## the reaction SiBr* → Br* + Si* on Mo(110) precovered with 14.3 Si per nm², 1.12 nm² cell
rev-vdW-DF2 results
remark: this method missed its lab check on clean surfaces' barriers; the surface itself rearranges; a lower path, on which other bonds change too, may exist; the clean surface's value is doubtful
change in apparent activation energy relative to the clean surface, both measured from the gas phase: 1.68 eV

## formation of CH3C(CH2)(CH3)NH2* and H* from (CH3)3CNH2* on the Ru(0001) slab with EtCp preadsorbed at a surface density of 1.9 nm⁻², 1.59 nm² cell
optB88-vdW//rev-vdW-DF2 results
remark: the same calculation in rev-vdW-DF2 missed its lab check on clean surfaces' barriers; the clean surface's cell may differ in width
change in apparent activation energy relative to the clean surface, both measured from the gas phase: 0.37 eV

## reaction IrF* → Ir* + F* on Ir(211) precovered with 7.3 CO per nm², 1.09 nm² cell
rev-vdW-DF2 results
remark: this method missed its lab check on clean surfaces' barriers; the layer has a lower arrangement that the search missed
change in apparent activation energy relative to the clean surface, both measured from the gas phase: 0.52 eV

## dissociation of adsorbed SiH3Br into adsorbed SiH3 and Br on the Si-terminated (111) surface of C54-phase TiSi2 with 17.6 preadsorbed Si atoms per nm², 1.36 nm² cell
RPBE//rev-vdW-DF2 results
remark: the layer has a lower arrangement that the search missed; the surface itself rearranges; counts from the reactant's rearranged layer; the search may have missed a lower arrangement of the layer; the clean surface's value is doubtful; it binds differently on the clean surface
change in apparent activation energy relative to the clean surface, both measured from the gas phase: 0.51 eV

## reaction Al(CH3)2Cl* → Al(CH3)Cl* + CH3* on Al/Co-terminated CoAl(110) precovered with 1.9 (EtCp) per nm², 1.6 nm² cell
r2SCAN+rVV10//rev-vdW-DF2 results
remark: the same calculation in rev-vdW-DF2 missed its lab check on clean surfaces' barriers; the slab's lower magnetic state isn't used; the clean surface's value is doubtful; the clean surface's cell may differ in width
change in apparent activation energy relative to the clean surface, both measured from the gas phase: 0.09 eV

## the reaction MoOCl4* → MoCl4* + O* on Si-terminated tetragonal MoSi2(112) precovered with 19.4 Mo per nm², 1.24 nm² cell
r2SCAN+rVV10//rev-vdW-DF2 results
remark: the same calculation in rev-vdW-DF2 missed its lab check on clean surfaces' barriers; the barrier may be far too high, as the path may not begin at the reactant's lowest pose; the surface itself rearranges; the layer rearranges into a lower form than its reference; only an estimate, as no saddle converged; the clean surface's value is doubtful
change in apparent activation energy relative to the clean surface, both measured from the gas phase: -4.97 eV

## NH3* → NH2* + H* on Cp-precovered Rh(111) (1.9 Cp/nm²), 1.57 nm² cell
RPBE//rev-vdW-DF2 results
remark: the clean surface's cell may differ in width
change in apparent activation energy relative to the clean surface, both measured from the gas phase: 0.15 eV

## decomposition of *Al(C2H5)3 to *Al(C2H5)2 and *C2H5 over Al-terminated θ-CuAl2(001) already covered by 8.2 Cl adatoms per nm², 1.46 nm² cell
optB88-vdW//rev-vdW-DF2 results
remark: the same calculation in rev-vdW-DF2 missed its lab check on clean surfaces' barriers; the surface itself rearranges; it binds differently on the clean surface
change in apparent activation energy relative to the clean surface, both measured from the gas phase: 0.62 eV

## reaction Ru(cyclo[C(CHCH3)CHCHCHCH])* → Ru* + cyclo[C(CHCH3)CHCHCHCH]* on Al-terminated RuAl(100) precovered with 7.4 Al per nm², 1.07 nm² cell
rev-vdW-DF2 results
remark: this method missed its lab check on clean surfaces' barriers; a lower path, on which other bonds change too, may exist; only an estimate, as no saddle converged; the clean surface's value is doubtful
change in apparent activation energy relative to the clean surface, both measured from the gas phase: -0.26 eV

## reaction OH* → H* + O* on Co/Si-terminated CoSi(100) precovered with 15.4 Si per nm², 1.17 nm² cell
rev-vdW-DF2 results
remark: this method missed its lab check on clean surfaces' barriers; the barrier may be too high, as the path starts above the reactants' lowest state; the surface itself rearranges
change in apparent activation energy relative to the clean surface, both measured from the gas phase: -0.35 eV

## reaction AlH3(N(CH3)3)* → AlH3* + N(CH3)3* on Al/Ni-terminated NiAl(110) precovered with 8.5 CO per nm², 0.94 nm² cell
r2SCAN+rVV10//rev-vdW-DF2 results
remark: the same calculation in rev-vdW-DF2 missed its lab check on clean surfaces' barriers; only an estimate, as no saddle converged; the clean surface's value is doubtful
change in apparent activation energy relative to the clean surface, both measured from the gas phase: 1.81 eV

## reaction SiH2Cl2* → SiH2Cl* + Cl* on Ni/Si-terminated NiSi(111) precovered with 1.9 acac per nm², 1.54 nm² cell, acac: acetylacetonate
rev-vdW-DF2 results
remark: this method missed its lab check on clean surfaces' barriers; it binds differently on the clean surface; the clean surface's cell may differ in width; the clean surface's value is doubtful
change in apparent activation energy relative to the clean surface, both measured from the gas phase: -0.31 eV